First-principles data

magnesium zinc sulfide (MgZnS2) (space group R3m) by r²SCAN -> modulus of rigidity (G) 26 GPa, Young's modulus E 70 GPa
intermetallic BaAu6In4 (space group P-6) by r²SCAN -> modulus of rigidity (G) 18 GPa, Young's modulus E 50 GPa
magnesium oxide (Mg4O) (space group R-3m) by r²SCAN -> modulus of rigidity (G) 33 GPa, Young's modulus E 84 GPa
intermetallic MgIr8Al7 (space group Pm-3m) by r²SCAN -> modulus of rigidity (G) 143 GPa, Young's modulus E 359 GPa
protactinium sulfide (PaS) (space group Fm-3m) by r²SCAN -> modulus of rigidity (G) 34 GPa, Young's modulus E 95 GPa
In2Al3Sb5 (space group C2) by r2SCAN+rVV10 -> modulus of rigidity (G) 28 GPa, Young's modulus E 72 GPa
pyrite PtP2 by r²SCAN -> modulus of rigidity (G) 133 GPa, Young's modulus E 324 GPa
intermetallic PdBe4Al (space group F-43m) by r²SCAN -> modulus of rigidity (G) 137 GPa, Young's modulus E 315 GPa
Ga3Rh5O12 (space group C2/c) by r²SCAN -> modulus of rigidity (G) 69 GPa, Young's modulus E 186 GPa
titanium tantalum sulfide (Ti2TaS6) (space group P-31m) by r²SCAN -> modulus of rigidity (G) 25 GPa, Young's modulus E 59 GPa
zinc hafnium titanium nitride (Zn2HfTiN4) (space group Cc) by GGA-PBEsol -> modulus of rigidity (G) 77 GPa, Young's modulus E 202 GPa
GaAlSi2As2 (space group P3m1) by r2SCAN+rVV10 -> modulus of rigidity (G) 52 GPa, Young's modulus E 129 GPa
potassium gallium fluoride (KGa2F6) (space group F-43m) by r²SCAN -> modulus of rigidity (G) 38 GPa, Young's modulus E 98 GPa
barium calcium palladium oxide (BaCa6Pd3O12) (space group C2) by r²SCAN -> modulus of rigidity (G) 53 GPa, Young's modulus E 137 GPa
Ga2Ge2O7 (space group P2/m) by r²SCAN -> modulus of rigidity (G) 101 GPa, Young's modulus E 258 GPa
zirconium tantalum carbide (Zr3TaC4) (space group Pm-3m) by r²SCAN -> modulus of rigidity (G) 197 GPa, Young's modulus E 471 GPa
Li3Zn (space group Pm-3m) by r²SCAN -> modulus of rigidity (G) 10.1 GPa, Young's modulus E 26.5 GPa
intermetallic FePd3 (space group P6_3/mmc) by r²SCAN -> modulus of rigidity (G) 49 GPa, Young's modulus E 134 GPa
copper cobalt scandium oxide (Cu7Co6ScO14) (space group R-3) by r2SCAN+U -> modulus of rigidity (G) 67 GPa, Young's modulus E 180 GPa
beta-SbBr3 by r2SCAN+rVV10 -> modulus of rigidity (G) 6 GPa, Young's modulus E 15 GPa
intermetallic La3Ni (space group Pnma) by GGA-PBEsol -> modulus of rigidity (G) 15 GPa, Young's modulus E 41 GPa
CsRbZrTe3 (space group P21/c) by r²SCAN -> modulus of rigidity (G) 5 GPa, Young's modulus E 15 GPa
Ni2(SeO3)Cl2 (space group Pnma) by r2SCAN+U -> modulus of rigidity (G) 38 GPa, Young's modulus E 96 GPa
Er2Cu2In (space group P4/mbm) by r²SCAN -> modulus of rigidity (G) 34 GPa, Young's modulus E 90 GPa